Calculated properties

cubic NbRuCo4 (space group F-43m), +0.75% biaxial strain in the (111) plane | DFT-PBEsol | volume: 12 Å³ per atom
Mg2AgAlTe4 (space group I-42m), -1% biaxial strain in the (100) plane | DFT-PBEsol | volume: 31 Å³ per atom
cubic Ti3Sn (space group Pm-3m), +2.4% biaxial strain in the (110) plane | r2SCAN+SOC | volume: 19 Å³ per atom
tetragonal Ru4PtGa5 (space group P4/mmm) | DFT-r2SCAN | volume: 14 Å³ per atom